Calculated properties

1. non-crystalline InGaZnO₄, O atom (bonded to 2 In, 1 Ga and 1 Zn; 3.68 Å from the defect) at interstitial H (charge -1; as H on metal; nearest metals Zn at 1.7 Å, Zn at 1.7 Å, Zn at 2.6 Å, Zn at 2.8 Å and Zn at 3.3 Å): LAK on r²SCAN geometries (remark: such values missed their lab check; a learned potential made the glass; usually not the lowest form at this charge; includes a lasting rearrangement of the glass) NQCC C_Q for ¹⁷O -1.67 MHz
2. indium gallium oxide (amorphous, 3 In per 1 Ga), O atom (bonded to 2 In and 1 Ga at 1.92 to 2.14 Å), undefected host, quenched structure no. 4: r²SCAN with semicore states (remark: such values missed their lab check; a learned potential made the glass) NQCC C_Q for ¹⁷O 5.63 MHz
3. indium zinc oxide (amorphous, 5 In per 1 Zn), O atom (bonded to 3 In; to 4 In without the defect; 3.20 Å from the defect) at interstitial H (charge -1; as H on metal; nearest metals In at 1.9 Å, In at 2.0 Å, In at 2.7 Å, In at 2.9 Å and In at 3.4 Å): LAK on r²SCAN geometries (remark: such values missed their lab check; a learned potential made the glass; usually not the lowest form at this charge; includes a lasting rearrangement of the glass) NQCC C_Q for ¹⁷O 3.53 MHz
4. amorphous In-Ga-Zn oxide (In:Ga:Zn = 10:1:1), O atom (bonded to 3 In and 1 Zn; 2.47 Å from the defect) at an O vacancy holding one H (charge -1; as H on metal; the missing O was bonded to 3 In and 1 Zn; nearest metals In at 1.7 Å, In at 2.0 Å, In at 2.3 Å, In at 3.5 Å and In at 3.9 Å): LAK on r²SCAN geometries (remark: such values missed their lab check; a learned potential made the glass; it may ionize in a larger cell; metals trap two of the electrons, and in HSE06 such forms are almost never as stable as charge +1) NQCC C_Q for ¹⁷O 2.80 MHz